First-principles data

[PBEsol] rhombohedral Na2AgPbCl6 (sodium silver lead chloride) in #146, calcium on the sodium site (Ca_Na) (site 1 of 2), 1 in every 8 substituted: substitution energy = -3.35 eV
[LDA] PbMn2Br6 (lead manganese bromide), two-dimensional crystal: electron affinity = 4.58 eV
[PBEsol+DMFT] hexagonal NbAu2 intermetallic in #191, (10-10) surface, slab thickness = 4.0 Å: largest lasting moment of a d shell in the paramagnet = 0.492 μB, largest instantaneous moment of a d shell = 1.886 μB, mass enhancement of the quasiparticles = 1.284
[LDA] MgTl2SiTe4 in I-42m, (100) surface, 12.5 Å film: calculated band gap = 0.75 eV
[r2SCAN+rVV10] trigonal KMnVF6 (potassium manganese vanadium fluoride) in #149: largest spin moment on one atom = 4.410 μB
[rVV10+SOC] monoclinic Mg4Ba2Te5S in #5 (remark: doubtful: it includes the strain energy of another functional's geometry): energy of formation = -1.20 eV per atom
[LDA (VWN)] tetragonal NbPd6Cu intermetallic in #123: density of states within about 0.4 eV of the Fermi level = 0.768 states/eV per atom
[TASK] CoTeMoO6, two-dimensional crystal: largest spin moment on one atom = 2.759 μB
[MS-B86bl] tetragonal CeTeF in #129: volume = 23.0 Å³ per atom
[PBEsol] Zr2InAl in P4/mmm, Cd substituting for Al, 1 in 8: density of states within about 0.4 eV of the Fermi level = 0.680 states/eV per atom
[HSE06] ZrFeCo4 in F-43m, Al substituting for Fe, 1 in 4 (remark: doubtful: it includes the strain energy of another functional's geometry): substitution energy = -0.70 eV
[LDA] trigonal ScBN2 in #156, (11-20) surface, slab thickness = 4.6 Å: ionization potential = 3.57 eV
[AM05] chalcopyrite CuBS2, indium on the boron site (In_B), 1 in every 8 substituted (remark: doubtful: it includes the strain energy of another functional's geometry): substitution energy = 0.94 eV
[PBEsol] monoclinic BiAcKCsTe4 in #10: bulk modulus = 26 GPa
[HSE06] MgCu2SnTe4 in I-42m, In substituting for Sn, 1 in 4 (remark: doubtful: it includes the strain energy of another functional's geometry): substitution energy = 0.01 eV
[r2SCAN] orthorhombic Mo3NbS4Se4 in #25, neutral molybdenum-site vacancy (V_Mo) (site 1 of 3), 24 atoms per supercell: density of states within about 0.4 eV of the Fermi level = 0.610 states/eV per atom
[r2SCAN] monoclinic CaSb3 (calcium antimonide) in #12, neutral oxygen interstitial defect (O_i), 32 atoms per supercell (remark: doubtful: the cells may differ in a second way, such as a distortion that only some of them made, so their differences needn't come from the stated change): density of states within about 0.4 eV of the Fermi level = 0.124 states/eV per atom
[PBEsol] BaSeP2O8 in C2/m: energy of formation = -2.09 eV per atom
[PBEsol] trigonal Y3C2 (yttrium carbide) in #164, (11-20) surface, slab thickness = 5.4 Å: work function = 2.70 eV
[HSE06] tetragonal ZrTi3Ge2 (zirconium titanium germanide) in #107: calculated band gap = 0.00 eV
[r2SCAN] scheelite-type potassium tetraoxotechnetate(VII), (001) surface, slab thickness = 6.3 Å: surface energy = 0.20 J/m²
[HSE06] trigonal RhNiP (rhodium nickel phosphide) in #157: density of states within about 0.4 eV of the Fermi level = 0.284 states/eV per atom
[PBEsol] rhombohedral Sr3GeN3 in #148: energy of formation = -0.74 eV per atom
[r2SCAN] tetragonal SrPdZnGa2 intermetallic in #119, neutral strontium-site vacancy (V_Sr), 25 atoms per supercell: mean outward shift of the defect site's first shell of neighbours = -0.038 Å, largest shift of a host atom = 0.185 Å